Calculated properties

formula & space group & case & theory & remark & result \\
\hline
PoSe3 & Im-3m & Ag substituting for Po, 1 in 16 & r2SCAN+rVV10 & doubtful: the k-mesh, or the interpolation on it, may be too coarse & N(E) within ~0.4 eV of E_F 0.418 states/eV per atom \\
tetragonal Ti2Hf2CN3 & P4/mmm & Si_C defect, 1 in 4 & LDA & - & N(E) within ~0.4 eV of E_F 0.379 states/eV per atom \\
tetragonal AlPd4Mg3 & I4/mmm & Al_Pd (q = 0) defect, 32-atom cell & rev-vdW-DF2 & - & N(E) within ~0.4 eV of E_F 0.354 states/eV per atom \\
orthorhombic AlGa3Rh4La2 & C222 & Si_Ga defect (5-fold site), 1 in 9 & r2SCAN+D3(BJ)-ATM & - & N(E) within ~0.4 eV of E_F 0.518 states/eV per atom \\
tetragonal Zr4HfCN4 & I4mm & Pb_Zr defect (site 3 of 4), 1 in 20 & PBEsol & - & N(E) within ~0.4 eV of E_F 0.274 states/eV per atom \\
tetragonal Al2PdPtCa & P4/nmm & Ca_i (q = 0) defect, 30-atom cell & r2SCAN+SOC & - & N(E) within ~0.4 eV of E_F 0.417 states/eV per atom \\
monoclinic Sn3Ge4Si5 & Cm & V_Ge (q = 0) defect (site 3 of 4), 24-atom cell & LDA & - & N(E) within ~0.4 eV of E_F 0.205 states/eV per atom \\
monteponite (CdO) & - & Lu_Cd defect, 25% Lu & PBEsol & - & N(E) within ~0.4 eV of E_F 0.109 states/eV per atom \\
triclinic La4MgN & P-1 & O_N defect, 1 in 6 & PBEsol & - & N(E) within ~0.4 eV of E_F 1.021 states/eV per atom \\
tetragonal Zr8C4O & P-4m2 & - & PBEsol & - & N(E) within ~0.4 eV of E_F 0.541 states/eV per atom \\
Cr3Si-type AlNb3 & - & Lu_Nb defect, 16.7% Lu & PBEsol & - & N(E) within ~0.4 eV of E_F 1.164 states/eV per atom \\
hexagonal CuNiSr2P2 & P-6m2 & V_P (q = 0) defect (next to 3 Cu), 24-atom cell & BEEF-vdW & doubtful & N(E) within ~0.4 eV of E_F 0.395 states/eV per atom \\
tetragonal PbPt2Hf & P4/mmm & - & BEEF-vdW & - & N(E) within ~0.4 eV of E_F 0.673 states/eV per atom \\
orthorhombic AlNiRuTi & Pmmm & Au_Ru defect, 1 in 8 & r²SCAN & - & N(E) within ~0.4 eV of E_F 0.675 states/eV per atom \\
cubic GaCr4Nb & F-43m & - & MN15-L & - & N(E) within ~0.4 eV of E_F 0.587 states/eV per atom \\
hexagonal Sc2SbSe & P-6m2 & Bi_Sb defect, 1 in 12 & LDA & - & N(E) within ~0.4 eV of E_F 0.548 states/eV per atom \\
monoclinic Ti6NbZrSi8 & P2/m & - & PBEsol & - & N(E) within ~0.4 eV of E_F 0.598 states/eV per atom \\
orthorhombic AlPd2 & Pnma & - & rev-vdW-DF2 & - & N(E) within ~0.4 eV of E_F 0.367 states/eV per atom \\
trigonal YSb4Te7 & P-3m1 & - & LDA & - & N(E) within ~0.4 eV of E_F 0.414 states/eV per atom \\
9R-BaRuO3 & R-3m & As substituting for Ru (site 2 of 2), 1 in 6 & r2SCAN+SOC & - & N(E) within ~0.4 eV of E_F 0.515 states/eV per atom \\
trigonal Sn6Ru17FeSc12 & P-31m & - & HISS & - & N(E) within ~0.4 eV of E_F 0.370 states/eV per atom; spin polarization ratio near the Fermi energy -2.39 %; largest local magnetic moment (spin contribution) 3.234 μB \\
tetragonal Ir4NbMg3 & P4/mmm & Sn_Mg defect (site 3 of 3), 1 in 12 & HSE06 & - & N(E) within ~0.4 eV of E_F 0.144 states/eV per atom \\
rhombohedral Sn2Pd3Mg2 & R3m & - & LDA & - & N(E) within ~0.4 eV of E_F 0.382 states/eV per atom \\
Y2Rh3Si & R-3m & - & PBEsol & - & N(E) within ~0.4 eV of E_F 0.507 states/eV per atom \\